Simulation summary

Crystal & Space group & Case & Method & Remark & Result \\
\hline
aqueous complexation of the [Ag(H$_{2}$O)$_{5}$]⁺ cation by the C$_{3}$H$_{3}$N$_{2}$⁻ anion to produce [Ag(C$_{3}$H$_{4}$N$_{2}$)(OH)] + 4 H$_{2}$O & - & ligand, in any protonation state: pyrazole & PBE0-D3(BJ)/SMD//B3LYP-D4 with no outer waters & the same calculation in ωB97M-V/SMD missed its lab check; the method's mean absolute error on like measurements is 8.8 log units; a structure keeps a stray imaginary mode & log K for binding at 25 °C 17.2 \\
a-HfO$_{2}$ (6.7 OH/nm²) & - & reaction [C4H9S]* + MoCl5 → Cl* + [C4H9S]MoCl4 at a full inhibitor layer of butanethiol (bound by BuSH + OH* → C4H9S* + H2O; 3.3 per nm²), 1.19 nm² cell, gas at 10 Pa & transition-state theory on HSE06-D3(BJ)//r2SCAN+rVV10 & not checked against measurements; an unconfirmed saddle; in the adsorbed product the ligand only bridges to the surface; one patch of a glass that a learned potential made; the separated products may be too high; with estimated vibrations & common logarithm of the net per-site reaction rate in s⁻¹ at 250 °C, competition from other reactions ignored 4.1; common logarithm of the net per-site reaction rate in s⁻¹ at 400 °C, competition from other reactions ignored 4.1; common logarithm of the net per-site reaction rate in s⁻¹ at 550 °C, competition from other reactions ignored 4.0 \\
4H-SiC & - & nitrogen interstitial (N$_{\mathrm{i}}$) & r²SCAN & this charge state isn't settled & nearest-neighbor N-C distance (charge state +1) 1.33 Å \\
amorphous indium gallium zinc oxide with an atomic ratio of In:Ga:Zn = 1:2:1 & - & Zn atom (neighbours O at 1.92, 1.92, 2.08 and 2.09 Å; nearest metal In at 3.21 Å; 2.5 Å from the defect) at interstitial H (charge +1; as a hydroxyl; nearest metals Zn at 2.5 Å, Zn at 2.5 Å, Zn at 2.5 Å, Ga at 3.2 Å and Ga at 3.2 Å) & r2SCAN ΔSCF & not checked against measurements; a learned potential made the glass; without the cell's charged background, about 0.2 eV higher per unit of positive charge & ΔBE(Zn 2p) relative to the Zn mean in the defect-free film 0.32 eV \\
isolated slab with 8 metal-atom layers built from bulk ferroelectric Pca21 Hf$_{0.5}$Zr$_{0.5}$O$_{2}$ in the (011) orientation & - & polar axis c, Hf and Zr in alternate planes, at +1.5% biaxial strain, with 1 × (OH⁻ added on the positive face and H⁺ added on the negative face) per 39 Å² cell & HSE06 on r2SCAN+rVV10 geometries & not checked against measurements; sensitive to the arrangement of H; the k-mesh can miss a band edge & surface ionization energy at the positive end of the polarization 7.62 eV; E$_{vac}$ − E$_{VBM}$ at the negative polar surface 5.98 eV; electron affinity (EA) on the face with positive polarisation charge 3.02 eV; EA of the negatively polarized surface 1.39 eV; calculated energy gap (counting any surface states) 4.60 eV \\
InGaZnO$_{4}$ & #10 & nitrogen interstitial (N$_{\mathrm{i}}$), Ga and Zn ordered in rows, charge +1, spin 1, about Cs symmetry, nucleus: O with 1 N at 1.24 Å, 1 Ga at 2.11 Å and 1 In at 2.31 Å, 1.24 Å from the atom with the most spin & HSE & this charge is never the stable one & ¹⁷O Fermi contact term -24.0 MHz; oxygen-17 anisotropic hyperfine constant b, defined by A∥ = a + 2b 25.5 MHz; ¹⁷O quadrupolar coupling constant C$_{Q}$ -6.72 MHz; EFG asymmetry parameter η 0.29; spin-up minus spin-down electron count in the atom's Voronoi cell 0.548 electrons; site-projected net spin of s character (PAW sphere) 0.008 electrons \\
a-SiO$_{2}$ (4.1 OH/nm²) & - & inhibitor layer of pyridine (bound by pyridine → pyridine*), 1.45 nm² cell, 0.7 molecules per nm² & transition-state theory on ωB97M-V//r2SCAN+rVV10 & r2SCAN+rVV10 missed its lab check on layers' densities and losses; one patch of a glass that a learned potential made; the slab has a lower form; this layer may not form & log10 of the molecular desorption rate constant in s⁻¹ at 150 °C 4.4; log10 of the molecular desorption rate constant in s⁻¹ at 250 °C 6.8; log10 of the molecular desorption rate constant in s⁻¹ at 350 °C 8.3; log10 of the molecular desorption rate constant in s⁻¹ at 450 °C 9.5 \\
reaction in water in which HO$_{2}$⁻ retains its O–O bond while cleaving the Si–O bond of a Si(OSiH$_{3}$)(OH)$_{2}$-OSiH$_{3}$ cluster used to model SiO$_{2}$ & - & 3 further explicit waters, etchant at 1 mol/L, associative path & LC-ωPBE-D3(BJ)/SMD//B3LYP-D4 & this method missed its lab check & maximum Gibbs energy rise from the reactants or any minimum to a later transition state at 25 °C 72.8 kJ mol⁻¹; log10 k (Eyring, per bond, k in s⁻¹, 25 °C, 1 M etchant) 0.0 \\
O-site N in amorphous In-Zn mixed oxide ([In]:[Zn] = 1:5) & - & charge 0, with N bonded to Zn at 1.94 Å, Zn at 1.97 Å, Zn at 2.03 Å, In at 2.28 Å & r²SCAN & a learned potential made the glass & net charge on that N (Bader partitioning) -1.20 e \\
out-diffusion of hydrogen at the (100) face of palladium & - & 1.6 H atoms/nm², from its most stable site up to 2.15 Å deep to that on the surface & r2SCAN+rVV10 on rescaled rev-vdW-DF2 geometries & - & zero-point-exclusive overall barrier height 0.03 eV \\
CuAl$_{2}$ & #140 & I$_{\mathrm{i}}$ diffusion, on the way I takes a site of Al and pushes that atom out, in the fastest direction, along [001], under 1 bar of I2, as if the solution stayed dilute and no compound formed & RPBE + harmonic transition-state theory on rescaled r2SCAN geometries and vibrations & not checked against measurements; the small cell strains the interstitial, raising its energy; the small cell strains the saddle, raising its energy; the whole cell distorts at a saddle, so it may depend much on the cell's size; one saddle of the network is mostly a move of host atoms, with an assumed prefactor & log10 permeability in atoms/(m·s) at 100 °C -45.5; log10 permeability in atoms/(m·s) at 400 °C -17.3; log10 permeability in atoms/(m·s) at 800 °C -4.2 \\
gas-phase dissociative ionization e⁻ + BCl3(thf) → BCl2(thf)⁺ + Cl + 2 e⁻ & - & thf: tetrahydrofuran & r2SCAN-D4//ωB97X-D3(BJ) & not checked against measurements & thermodynamic threshold (T = 0 K) 9.80 eV \\
gas-phase dissociative electron attachment e⁻ + TaF5(SMe2) → TaF4(SMe2) + F⁻ & - & - & ωB97M-V//ωB97X-D3(BJ) & not checked against measurements & thermodynamic threshold (T = 0 K) 2.85 eV \\
Mo on Te's site in free-standing monolayer 2H-MoTe2 & - & - & r2SCAN+rVV10 & such values missed their lab check & E(0/1−) - E$_{VBM}$ 0.85 eV; E$_{CBM}$ - E(0/1−) 0.32 eV; vacuum-aligned ε(0/-1) -4.22 eV; E(1−/2−) - E$_{VBM}$ 1.67 eV; E$_{CBM}$ - E(1−/2−) -0.50 eV; vacuum-aligned ε(-1/-2) -3.40 eV \\
the aqueous half-reaction [VOF3(OH)(H2O)]⁻ + H⁺ + e⁻ ⇌ [VOF3(H2O)]⁻ + H2O & - & - & PBE0-D3(BJ)/SMD//B3LYP-D4 with 12 explicit outer waters & the method's mean absolute error on like measurements is 0.19 V & E° vs SHE 1.30 V \\
gaseous MgF(NH2) & - & name: amidofluoromagnesium & PBE0-D3(BJ)//ωB97X-D3(BJ) & not checked against measurements & IP_vert 9.17 eV; AIE 8.89 eV; electron affinity (vertical) 0.21 eV; electron affinity E(optimized neutral) − E(optimized anion) 0.54 eV; vertical detachment energy (VDE) of the anion 1.13 eV \\
gaseous Zr(OEt) & - & name: ethoxozirconium & ωB97X-D3(BJ) & - & Zr–O distance 1.858 Å \\
a-InGaO (In:Ga = 3:1) & - & O atom (bonded to 4 In; 3.47 Å from the defect) at an O vacancy (charge +2; the missing O was bonded to 3 In and 1 Ga; nearest metals In at 2.2 Å, Ga at 2.3 Å, In at 2.3 Å, In at 2.8 Å and Ga at 3.1 Å) & r²SCAN & not checked against measurements; a learned potential made the glass; without the cell's charged background, about 0.2 eV higher per unit of positive charge; with the core hole its sign may differ & ΔE$_{B}$(O 1s, initial state) with respect to the pristine-film O average -0.21 eV; defect-induced initial-state shift in the O 1s binding energy of the same atom 0.16 eV \\
anatase TiO$_{2}$ with 2 Ti replaced by Hf in a supercell of 8 formula units & - & one quasi-random cell, stress-free, space group C2/m & r2SCAN+rVV10 & not checked against measurements; functionals give different space groups & O contribution to the valence band maximum 0.97; Ti contribution to the conduction band minimum 0.97 \\
isolated Ir adatom at an Ru-alloyed B-type step edge on Ir(111) (Ru in alternate edge sites) & - & - & transition-state theory on PBEsol & the same calculation in r2SCAN+rVV10 missed its lab check on barriers; the added element's arrangement is assumed & hop frequency per pathway on the terrace at 25 °C 120000 s⁻¹; hop frequency per pathway on the terrace at 100 °C 3.6e+06 s⁻¹; hop frequency per pathway on the terrace at 250 °C 1.7e+08 s⁻¹; hop frequency per pathway on the terrace at 400 °C 1.4e+09 s⁻¹ \\
Si substituting for Al at the coincidence interface of Al-terminated θ-CuAl2(001) with TiN(001) & - & one solute atom per 0.72 nm², matched at 1:4 surface cells, rotated by 0°, TiN strained by 0.3% and 0.3% & RPBE & the same calculation in r2SCAN missed its lab check; an idealized interface, with no sites tried inside the TiN & change in ideal work of separation per segregant atom, Rice-Wang thermodynamic model, segregant on the CuAl$_{2}$ fracture surface (negative if embrittling) -0.23 eV \\
Cu atom dissolved interstitially in amorphous Y$_{2}$Si$_{2}$O$_{7}$ & - & charge -1, Fermi level at mid-gap, mean over cells' lowest sites & HSE06 on r2SCAN geometries & not checked against measurements; a learned potential made the glass; the glass settled further in some cells & solution energy relative to an isolated Cu atom 0.60 eV \\
the reaction cyclo[C(C(C)(CH3))CHCHC(CH2)CHCH]* → cyclo[C(C(C)(CH2))CHCHC(CH2)CHCH]* + H* on Ru(0001) & - & - & rev-vdW-DF2 & - & TS C···H distance (bond cleavage) 1.59 Å; rigid-slab imaginary frequency at the first-order saddle point, given as a positive number 975 cm^-1; net adsorbate charge at the transition state from Bader analysis -1.04 e; ΔZPE‡ (forward) -0.15 eV \\
the gas-phase ion-pair formation e⁻ + B(OEt)3 → B(OEt)2⁺ + OEt⁻ + e⁻ & - & - & B2GP-PLYP-D3(BJ)//ωB97X-D3(BJ) & not checked against measurements & thermodynamic threshold (T = 0 K) 9.76 eV \\
formation of [Ga(C$_{2}$O$_{4}$)$_{2}$(H$_{2}$O)$_{2}$]⁻ from [Ga(C$_{2}$O$_{4}$)(H$_{2}$O)$_{4}$]⁺ and C$_{2}$O$_{4}$²⁻ in aqueous solution with release of 2 H$_{2}$O & - & ligand, in any protonation state: oxalate & PBE0-D3(BJ)/SMD//B3LYP-D4 with no outer waters & the same calculation in ωB97M-V/SMD missed its lab check; the method's mean absolute error on like measurements is 8.8 log units & log K for binding at 25 °C 20.2 \\
monoclinic ZrO$_{2}$ & #14 & hydrogen–fluorine complex (H$_{\mathrm{i}}$–F$_{\mathrm{i}}$), charge -1, spin 1/2, about C1 symmetry, nucleus: Zr with 7 O at 2.05 to 2.28 Å, 5.74 Å from the atom with the most spin & DD-PBE0 on HSE06 geometries & hardly checked against measurements for such a metal; this charge is never the stable one; much of the isotropic part may be the PAW potential's error; the isotropic part is numerically unsure by about 3 MHz; the orbital term is left out, and may be large; the isotropic part lacks core polarization & ⁹¹Zr Fermi contact term A$_{iso}$ -6.42 MHz \\
missing oxygen atom in amorphous In-Ga-Zn oxide with In, Ga and Zn in the atomic ratio 4:2:3 & - & 168-atom sample no. 3, Fermi level at the conduction band minimum, against ½O2 & HSE06 (relaxed in HSE06) & a learned potential made the glass; not checked against measurements & defect formation energy at the lowest-energy site, q = 0 2.34 eV \\
gaseous IrS⁻ & - & triplet, anion of: iridium monosulfide & PBE0-D3(BJ)//ωB97X-D3(BJ) & - & electronic energy of the quintet relative to the triplet 0.42 eV \\
gas-phase reaction Be(OEt)2 → BeH(OEt) + MeCHO & - & - & ωB97M-V//PBE0-D3(BJ) & not checked against measurements; the saddle lies below the separated products & enthalpy of activation at 298 K (one step) 181.7 kJ mol⁻¹; single-step barrier height in Gibbs free energy at 298 K and 1 bar 184 kJ mol⁻¹; single-step barrier height in Gibbs free energy at 500 K and 1 bar 184 kJ mol⁻¹; single-step barrier height in Gibbs free energy at 700 K and 1 bar 183 kJ mol⁻¹ \\
one Cl solute atom at a substitutional site 4.0 Å under the FM Ni(111) surface & - & - & BEEF-vdW on rescaled rev-vdW-DF2 geometries & the same calculation in rev-vdW-DF2 missed its lab check on pure metals & formation energy of substitutional Cl on the Ni site, with μ_Cl from gas-phase HCl − ½ H$_{2}$ and μ_Ni from ferromagnetic bulk Ni 3.14 eV \\
gas-phase dissociative electron attachment e⁻ + ZnMeCl → ZnCl + CH3⁻ & - & - & r2SCAN-D4//ωB97X-D3(BJ) & not checked against measurements & thermodynamic threshold (T = 0 K) 3.14 eV \\
P42/nmc HfO$_{2}$ containing 6.25 cation% Y, 3.12 cation% Ce and compensating vacancies on 1.56% of O sites & - & stress-free, one quasi-random Hf29Y2CeO63 cell & r2SCAN+rVV10 & - & effective coordination number of yttrium 7.8; mean bond length around Y 2.321 Å; effective coordination number of hafnium 6.6; mean bond length around Hf 2.134 Å; effective coordination number of cerium 7.8; mean bond length around Ce 2.319 Å \\